compound & case & functional & remark & band position (harmonic approximation) [1/cm] \\
\hline
α-cristobalite SiO$_{2}$(101) surface with 4.9 single silanol groups per nm² & band of the bend of CH bonded to two C (the 5th highest in wavenumber of 8 such; one mode per cell) at the reacting site after the step O-H* + SiPh(OMe)3 → O-SiPh(OMe)2* + MeOH, cell covering 1.6 square nanometres & DFT-PBEsol & such values missed their lab check in r2SCAN+rVV10; another conformer than in r2SCAN+rVV10; the product may have lower forms & 906 \\